Computed values

a-SiO2 with a surface OH coverage of 4.1 per nm², (1,3-cyclohexadiene)(methylcyclopentadienyl)iridium adsorbed on a full inhibitor layer of (dimethylamino)trimethylsilane (bound by SiMe3(NMe2) + H* → SiC3H9* + C2H7N; 2.8 per nm²), 1.45 nm² surface unit cell / transition-state theory on optB88-vdW//r2SCAN+rVV10 (remark: not checked against measurements; one patch of a glass that a learned potential made; the slab has a lower form; with estimated vibrations) / lg(k_des/s⁻¹), molecular desorption, T = 150 °C 9.6 / lg(k_des/s⁻¹), molecular desorption, T = 250 °C 11.3 / lg(k_des/s⁻¹), molecular desorption, T = 350 °C 12.4
clean W(110), bis(diethylamino)silane adsorbed on a full inhibitor layer of butanethiol (bound by BuSH → C4H9S* + ½ H2; 6.1 per nm²), 1.48 nm² surface unit cell / transition-state theory on optB88-vdW//r2SCAN+rVV10 (remark: not checked against measurements; with estimated vibrations) / lg(k_des/s⁻¹), molecular desorption, T = 150 °C 12.3
bare TiN(100) surface, tricarbonyl(trimethylenemethane)ruthenium adsorbed on a full inhibitor layer of benzoic acid (bound by PhCOOH → C7H5O2* + ½ H2; 5.6 per nm²), less one molecule per cell,, 1.78 nm² surface unit cell / transition-state theory on optB88-vdW//r2SCAN+rVV10 (remark: not checked against measurements; with estimated vibrations) / lg(k_des/s⁻¹), molecular desorption, T = 150 °C 12.7
bare Ru(0001), tricarbonyl(trimethylenemethane)ruthenium adsorbed on a full inhibitor layer of imidazole (bound by imidazole → C3H3N2* + ½ H2; 4.4 per nm²), 1.57 nm² cell / transition-state theory on rev-vdW-DF2//r2SCAN+rVV10 (remark: not checked against measurements; with estimated vibrations) / lg(k_des/s⁻¹), molecular desorption, T = 150 °C 12.0
clean Cu(111), tricarbonyl(trimethylenemethane)ruthenium adsorbed on a full inhibitor layer of thiophene (bound by thiophene → C4H3S* + ½ H2; 4.7 per nm²), less one molecule per cell,, 1.48 nm² surface unit cell / transition-state theory on r2SCAN+rVV10 (remark: not checked against measurements; the inhibitors move aside, over an unknown barrier; with estimated vibrations) / lg(k_des/s⁻¹), molecular desorption, T = 150 °C 12.3
aminated m-HfO2(001) (3.8 μ-NH2 and 3.8 μ-OH per nm²), HfCl4 adsorbed on a full inhibitor layer of butanethiol (bound by BuSH + NH2* → C4H9S* + NH3; 3.8 per nm²), 1.06 nm² surface unit cell / transition-state theory on HSE06-D3(BJ)//r2SCAN+rVV10 (remark: not checked against measurements; the slab has a lower form; with estimated vibrations) / lg(k_des/s⁻¹), molecular desorption, T = 150 °C 12.5
Si0.5Ge0.5(100), with OH on each dimer's Si and H on its Ge, on alternate sides of the row, Mo(CO)6 adsorbed, 1.22 nm² cell / transition-state theory on rev-vdW-DF2//r2SCAN+rVV10 (remark: not checked against measurements; one random arrangement of the alloy) / lg(k_des/s⁻¹), molecular desorption, T = 150 °C 12.4
amorphous MoO3 with 4.1 OH per nm² (a model of molybdenum's native oxide), carrying the product of MoOCl4 → MoOCl3* + Cl*, H2 adsorbed, 1.46 nm² cell / transition-state theory on HSE06-D3(BJ)//r2SCAN+rVV10 (remark: not checked against measurements; one patch of a glass that a learned potential made; the precursor's own reaction is doubtful) / lg(k_des/s⁻¹), molecular desorption, T = 150 °C 11.9 / lg(k_des/s⁻¹), molecular desorption, T = 250 °C 11.8 / lg(k_des/s⁻¹), molecular desorption, T = 350 °C 11.7 / lg(k_des/s⁻¹), molecular desorption, T = 450 °C 11.6